ScTc2O8Cl [#164] was studied in r²SCAN, where its hole mass (in the ab plane) equals 5.5 m_e and its hole mass (along c) equals 27 m_e.
Rb2SrThSe4 [#10] was studied in r2SCAN+rVV10, where its hole mass (along b) equals 0.67 m_e, its hole mass (at 11° from the normal to the bc plane) equals 1.1 m_e and its hole mass (at 11° from c) equals 2.9 m_e.
Within r2SCAN+rVV10, K6O2BrCl [Cmmm] is found to have a hole mass (along a) of 1.2 m_e, a hole mass (along c) of 2.5 m_e and a hole mass (along b) of 4.1 m_e.
K2ThSb2O6 [P-3m1] was studied in r2SCAN+rVV10, where its hole mass (in the ab plane) equals 3.4 m_e and its hole mass (along c) equals 1.7 m_e.
Li2Ag2TiS4 [#121] was studied in r²SCAN, where its hole mass (in the ab plane) equals 0.62 m_e.
Within r2SCAN+rVV10, C18H32O22Y2 [#2] is found to have a hole mass (along b) of 3.2 m_e.
Within r2SCAN+rVV10, C18H12N2O4Zn [#2] is found to have a hole mass (along b) of 4.7 m_e.
K2FeC4O4 [#70] was studied in r²SCAN, where its hole mass (along c) equals 8.7 m_e, its hole mass (along a) equals 10 m_e and its hole mass (along b) equals 27 m_e.